DFT results

formula & space group & method & result \\
\hline
Sr2EuSbBr3 & No. 123 & r2SCAN+rVV10 & electron DOS mass mde 0.89 m_e; conduction-band effective DOS at 300 K 2.1e+19 cm^-3; CB1–CB2 separation within the CBM spin channel 0.00 eV; effective mass of holes 18 m_e; density of states effective mass of holes 7.0 m_e; effective density of states in the valence band at 300 K 4.6e+20 cm^-3 \\
VF5 & P21 & r2SCAN+rVV10 & electron DOS mass mde 15 m_e; conduction-band effective DOS at 300 K 1.5e+21 cm^-3; spacing of the two lowest CBs 0.00 eV; effective mass of holes 30 m_e; density of states effective mass of holes 23 m_e; effective density of states in the valence band at 300 K 2.8e+21 cm^-3 \\
Rb3(B12H12)Br & No. 166 & r2SCAN & electron DOS mass mde 0.43 m_e; conduction-band effective DOS at 300 K 7.1e+18 cm^-3; spacing of the two lowest CBs 0.69 eV; effective mass of holes 3.5 m_e; density of states effective mass of holes 8.9 m_e; effective density of states in the valence band at 300 K 6.7e+20 cm^-3 \\
C10H14N2O6S2 & No. 14 & r2SCAN+rVV10 & electron DOS mass mde 4.8 m_e; conduction-band effective DOS at 300 K 2.6e+20 cm^-3; spacing of the two lowest CBs 0.00 eV; effective mass of holes 3.4 m_e; density of states effective mass of holes 3.9 m_e; effective density of states in the valence band at 300 K 1.9e+20 cm^-3 \\
Li4RuSiO6 & No. 5 & r2SCAN & electron DOS mass mde 5.8 m_e; conduction-band effective DOS at 300 K 3.5e+20 cm^-3; CB1–CB2 separation within the CBM spin channel 0.10 eV; energy of the opposite-spin conduction band minimum above the CBM 2.25 eV; effective mass of holes 4.2 m_e; density of states effective mass of holes 3.7 m_e \\
LiGeN & No. 186 & r2SCAN+rVV10 & electron DOS mass mde 1.1 m_e; conduction-band effective DOS at 300 K 2.9e+19 cm^-3; spacing of the two lowest CBs 0.56 eV; effective mass of holes 0.92 m_e; density of states effective mass of holes 6.3 m_e; effective density of states in the valence band at 300 K 4e+20 cm^-3 \\
Rb3AgCo2Cl8 & No. 164 & r2SCAN+U+rVV10 & electron DOS mass mde 5.1 m_e; conduction-band effective DOS at 300 K 2.9e+20 cm^-3; CB1–CB2 separation within the CBM spin channel 0.10 eV; effective mass of holes 3.1 m_e; density of states effective mass of holes 5.2 m_e; effective density of states in the valence band at 300 K 3e+20 cm^-3 \\
Rb3Pm2DyTe6 & No. 12 & r2SCAN+rVV10 & electron DOS mass mde 1.3 m_e; conduction-band effective DOS at 300 K 3.8e+19 cm^-3; spacing of the two lowest CBs 0.20 eV; effective mass of holes 0.53 m_e; density of states effective mass of holes 1.0 m_e; effective density of states in the valence band at 300 K 2.7e+19 cm^-3 \\
C10H13NO5Rh & No. 2 & r2SCAN+rVV10 & electron DOS mass mde 7.7 m_e; conduction-band effective DOS at 300 K 5.4e+20 cm^-3; spacing of the two lowest CBs 0.01 eV; density of states effective mass of holes 29 m_e; effective density of states in the valence band at 300 K 3.8e+21 cm^-3; energy separation between the two highest valence bands 0.02 eV \\
Cs3Ce2BiTe6 & No. 12 & r2SCAN+rVV10 & electron DOS mass mde 16 m_e; conduction-band effective DOS at 300 K 1.6e+21 cm^-3; CB1–CB2 separation within the CBM spin channel 0.00 eV; density of states effective mass of holes 24 m_e; effective density of states in the valence band at 300 K 2.9e+21 cm^-3; separation of the two highest valence bands in the VBM spin channel 0.01 eV \\
Cs4Ga2Se5 & P-1 & r2SCAN+rVV10 & electron DOS mass mde 1.6 m_e; conduction-band effective DOS at 300 K 5.1e+19 cm^-3; spacing of the two lowest CBs 0.03 eV; effective mass of holes 9.4 m_e; density of states effective mass of holes 8.7 m_e; effective density of states in the valence band at 300 K 6.4e+20 cm^-3 \\
Tl2Ca4O6(CO3) & No. 44 & r2SCAN & electron DOS mass mde 0.59 m_e; conduction-band effective DOS at 300 K 1.1e+19 cm^-3; spacing of the two lowest CBs 1.18 eV; effective mass of holes 2.1 m_e; density of states effective mass of holes 3.0 m_e; effective density of states in the valence band at 300 K 1.3e+20 cm^-3 \\
TlCrSn2Cl8 & No. 2 & r2SCAN+U+rVV10 & electron DOS mass mde 3.0 m_e; conduction-band effective DOS at 300 K 1.3e+20 cm^-3; CB1–CB2 separation within the CBM spin channel 0.09 eV; energy of the opposite-spin conduction band minimum above the CBM 1.02 eV; effective mass of holes 1.6 m_e; density of states effective mass of holes 2.1 m_e \\
Li2TiGeO5 & No. 129 & r2SCAN & electron DOS mass mde 5.6 m_e; conduction-band effective DOS at 300 K 3.3e+20 cm^-3; spacing of the two lowest CBs 0.00 eV; effective mass of holes 1.7 m_e; density of states effective mass of holes 1.7 m_e; effective density of states in the valence band at 300 K 5.7e+19 cm^-3 \\
KFeRhSe3 & No. 2 & r2SCAN & electron DOS mass mde 2.2 m_e; conduction-band effective DOS at 300 K 8.3e+19 cm^-3; CB1–CB2 separation within the CBM spin channel 0.18 eV; effective mass of holes 2.5 m_e; density of states effective mass of holes 4.1 m_e; effective density of states in the valence band at 300 K 2.1e+20 cm^-3 \\
KGaThBr6 & P-31c & r2SCAN+rVV10 & electron DOS mass mde 28 m_e; conduction-band effective DOS at 300 K 3.8e+21 cm^-3; spacing of the two lowest CBs 0.00 eV; effective mass of holes 26 m_e; density of states effective mass of holes 20 m_e; effective density of states in the valence band at 300 K 2.3e+21 cm^-3 \\